## surface-fluorinated (-111)-oriented monoclinic HfO2 (fluorine areal density 18.3 nm⁻²), surface Hf atom (bonded to 3 O and 4 F, and to O of the adsorbate; 2.1 Å below the adsorbate-free surface's top heavy atom) beside intact adsorbed EtOH, surface concentration Γ = 0.76 nm⁻²
PBEsol ΔSCF on r2SCAN+rVV10 geometries results
remark: its lab check passed, but had no case like this; the surface is metastable, as it has a lower form; its calibration, in a metal, may not carry over; a bond of the surface opens; less sure for a transition metal in a compound
Hf 4f7/2 binding energy (referenced to the vacuum level of the adsorbate-free surface, calibrated to one measured line): 24.24 eV

## dehydrated amorphous SiO2 with strained, exposed Si sites and 1.4 free OH/nm², Hf atom (bonded to 4 F, and to 3 O of the surface) of intact adsorbed HfF4, surface concentration Γ = 0.69 nm⁻²
PBEsol ΔSCF on r2SCAN+rVV10 geometries results
remark: its lab check passed, but had no case like this; one small patch, and a learned potential made the glass; the surface is metastable, as it has a lower form; partly dissociated, with a bond stretched by over 18%; its calibration, in a metal, may not carry over; at best metastable, as a reacted form is lower; less sure for a transition metal in a compound
Hf 4f7/2 binding energy (referenced to the vacuum level of the adsorbate-free surface, calibrated to one measured line): 23.34 eV

## 4H-SiC(0001) surface whose top silicon atoms each carry one chemisorbed OH, Hf atom (in C8H25HfN4; bonded to 4 N, and to O of the surface) of reacted Hf(NMe2)4 (turned into C8H25HfN4 (with H from the slab, on O)), surface concentration Γ = 1.02 nm⁻²
PBEsol ΔSCF on r2SCAN+rVV10 geometries results
remark: its lab check passed, but had no case like this; an idealized termination; its calibration, in a metal, may not carry over; other products may be lower; less sure for a transition metal in a compound
Hf 4f7/2 binding energy (referenced to the vacuum level of the adsorbate-free surface, calibrated to one measured line): 20.48 eV

## amorphous Al2O3 with 7.2 F per nm², Hf atom (in Cl3Hf; bonded to 3 Cl, and to 2 F and O of the surface) of reacted HfCl4 (split into Cl3Hf (on F and O) and Cl (on Al)), coverage 0.90 per nm²
HSE06 ΔSCF on r2SCAN+rVV10 geometries results
remark: its lab check passed, but had no case like this; one small patch, and a learned potential made the glass; the surface is metastable, as it has a lower form; its calibration, in a metal, may not carry over; other products may be lower; less sure for a transition metal in a compound
Hf 4f7/2 binding energy (referenced to the vacuum level of the adsorbate-free surface, calibrated to one measured line): 24.03 eV

## NH2/NH-terminated β-Si3N4(0001) with 6.0 NH2 nm⁻² and 6.0 NH nm⁻², Hf atom (in Br3Hf; bonded to 3 Br, and to 4 N of the surface) of the adsorbed product of the step N-H* + HfBr4 → N-HfBr3* + HBr, surface concentration Γ = 0.67 nm⁻²
PBEsol ΔSCF on r2SCAN+rVV10 geometries results
remark: its lab check passed, but had no case like this; its calibration, in a metal, may not carry over; the product may have lower forms; less sure, as electrons probably drifted into a level that the hole pulls down; less sure for a transition metal in a compound
Hf 4f7/2 binding energy (referenced to the vacuum level of the adsorbate-free surface, calibrated to one measured line): 19.87 eV

## Si0.5Ge0.5(100)-2×1 with 1 ML of H (one on every dimer atom), Hf atom (in Cl3Hf; bonded to 3 Cl, and to Si of the surface) of the adsorbed product of the step Si-H* + HfCl4 → Si-HfCl3* + HCl, surface concentration Γ = 0.82 nm⁻²
PBEsol ΔSCF on r2SCAN+rVV10 geometries results
remark: its lab check passed, but had no case like this; one random arrangement of the alloy; its calibration, in a metal, may not carry over; the product may have lower forms; less sure, as electrons probably drifted into a level that the hole pulls down; less sure for a transition metal in a compound
Hf 4f7/2 binding energy (referenced to the vacuum level of the adsorbate-free surface, calibrated to one measured line): 21.15 eV

## clean (100)-oriented TiN surface, Hf atom (in C9H17HfN2; bonded to 2 N and 5 C, and to N of the surface) of the adsorbed product of the step HfCp(NMe2)3 → Hf(C5H5)(NMe2)2* + NMe2*, surface concentration Γ = 0.86 nm⁻²
RPBE ΔSCF on r2SCAN+rVV10 geometries results
remark: its lab check passed, but had no case like this; the program warned about the relaxation's electronic state; its calibration, in a metal, may not carry over; the product may have lower forms; less sure for a transition metal in a compound
Fermi-referenced Hf 4f7/2 XPS binding energy calibrated to a single measured peak: 15.47 eV

## (0001) face of ruthenium with 25% of its hcp hollows filled by oxygen in a 2×2 superstructure, Hf atom (bonded to 4 Br, and to O and 2 Ru of the surface) of intact adsorbed HfBr4, surface concentration Γ = 0.99 nm⁻²
RPBE ΔSCF on r2SCAN+rVV10 geometries results
remark: its lab check passed, but had no case like this; partly dissociated, with a bond stretched by over 18%; its calibration, in a metal, may not carry over; a bond of the surface opens; less sure for a transition metal in a compound
Fermi-referenced Hf 4f7/2 XPS binding energy calibrated to a single measured peak: 15.61 eV